Crystal & Case & Method & Remark & Result \\
\hline
aluminum interstitial in amorphous InGaZnO4 & Fermi level at mid-gap & DD-PBE0 on r²SCAN geometries & not checked against measurements; a learned potential made the glass & minimum-energy charge state q 3 e \\
N GB diffusion in fcc Rh (along the Σ3(111)[1-10] STGB) & - & PBEsol & the same calculation in r2SCAN missed its lab check & Em(N_i) along [1-10] 1.24 eV; Em(N_i) along [11-2] 1.24 eV \\
dissociation of adsorbed Mo(NH)Br4 into adsorbed Mo(NH)Br3 and Br on Mo/N-terminated β-Mo2N(001) & - & harmonic transition-state theory on RPBE//rev-vdW-DF2 & - & log₁₀ of the forward rate constant kf (s⁻¹) at 200 °C 10.1; log₁₀ of the forward rate constant kf (s⁻¹) at 300 °C 10.6; log₁₀ of the forward rate constant kf (s⁻¹) at 400 °C 10.9 \\
O transfer from adsorbed cyclo[CH(O)CH2CH2CHCHCH] to the Ru(10-15) surface to form adsorbed chd & chd: 1,3-cyclohexadiene & optB88-vdW//rev-vdW-DF2 & not checked against measurements & reaction energy for separately adsorbed reactants and products -1.29 eV \\